DFT results

NbW3S8 (#187), under 0.5 GPa
functional: GFN1-xTB (tight binding)
V/N: 16.8 Å³ per atom

AlNbO4 (#115)
functional: GGA-PBEsol
remark: doubtful
harmonic mean of the directional hole effective masses: 1.038 m_0

HfTiS2Se2, two-dimensional structure, uniaxial Δa/a_0 = +0.8%, with a the shortest lattice vector
functional: r²SCAN
energy relative to the unstrained structure: 0.481 meV atom⁻¹
2D uniaxial stress σ (positive in tension): 0.599 N/m

LaIrP (#109)
functional: r²SCAN
D(E) averaged from about 0.2 eV below to about 0.2 eV above E_F: 0.584 states/eV per atom

Ge2TeSe (Pmc21)
functional: rVV10
longest Ge bond length in the first coordination shell: 2.847 Å

MnFeNi6 (#123)
functional: MACE-MPA-0 (machine-learned potential)
remark: without LO-TO splitting
top zone-centre optical mode: 265 1/cm

Ga2Al2SbAs3 (Amm2), +1.5% uniaxial strain along [010], other dimensions held
functional: GGA-PBEsol
average nearest-neighbor distance ⟨d_NN⟩: 2.493 Å
minimum first-shell distance around Sb: 2.593 Å
longest Sb bond length in the first coordination shell: 2.610 Å

WO3 (Cmcm), -3% uniaxial strain along [100]
functional: GGA-PBEsol
effective mass of electrons: 0.35 m_0
expt.: unstrained WO3 (P21/c): electron mass = 0.9 m_e (298 K, approximate value)

In3Te4 (#227)
functional: MACE-MPA-0 (machine-learned potential)
Hill shear modulus: 9.42 GPa
Young's modulus (Voigt–Reuss–Hill average): 26.18 GPa
elastic stiffness constant C11: 45.95 GPa
elastic stiffness constant C12: 36.11 GPa
elastic stiffness constant C44: 14.53 GPa
Hill-averaged Poisson ratio: 0.389

CdZnTe2 (P3m1)
functional: PBE+D3
heat of formation: -0.41 eV/atom

TaWMo2Se8 (#156)
functional: GFN1-xTB (tight binding)
D(E) averaged from about 0.4 eV below to about 0.4 eV above E_F: 0.286 states/eV per atom

B3As2Sb (#156), uniaxial strain ∥ [0001]: -2.4%
functional: MACE-MPA-0 (machine-learned potential)
energy relative to the unstrained structure: 6.198 meV atom⁻¹
tension-positive uniaxial stress: -5.366 GPa

ordered GaP0.5As0.5 (#115), -0.5% (100) biaxial strain
functional: r²SCAN
lowest optical phonon frequency at Γ (imaginary shown as negative): 75.01 1/cm
mean electronic dielectric constant ε_∞: 10.28
long-wavelength index of refraction (isotropic average): 3.206

CdI2-type HfSe2, ε_biax = +1% in the (0001) plane, all other strains zero
functional: r2SCAN+rVV10
harmonic mean of the directional hole effective masses: 0.584 m_0
energy relative to the unstrained structure: 2.225 meV atom⁻¹
⟨σ_∥⟩ (tension positive): 1.476 GPa

SnGe3Se3Te (#6)
functional: rev-vdW-DF2
computed min. direct gap: 0.622 eV

BaSrO2 (R-3m), -4.5% biaxial strain in the (0001) plane
functional: PBEsol+D3(BJ)
computed energy band gap: 2.20 eV